Computed values

compound  system  functional  remark  binding energy per atom relative to isolated adatoms (positive = bound) [eV]  E_detach (one atom to an isolated adatom) [eV]  E_f/atom, referenced to the bulk metal [eV]  energy released per atom on forming the adsorbed cluster from free gas-phase atoms (positive if exothermic) [eV]
Co_2 cluster on low-cristobalite SiO2(101) with 4.9 single silanol groups per square nanometre  lowest-energy isomer identified, without surface reaction  DFT-PBEsol  the same calculation in r2SCAN+rVV10 missed its lab check  1.45  2.90  3.56  2.26